Simulation summary

Task: estimate the PBE+D3(BJ) result for MoTaS$_4$ (Pm) (+2.4% isotropic strain within the (001) plane).
Answer: longest Mo–X distance (X = first-shell neighbor) 2.437 Å and strain perpendicular to the (001) plane -0.883 %

Q: What does DFT (PBE) give for AlMo$_2$WN$_4$ (Cm) (+0.75% isotropic strain within the (001) plane)?
A: The longest Mo–X distance (X = first-shell neighbor) is 2.123 Å and the strain perpendicular to the (001) plane is -0.445 %.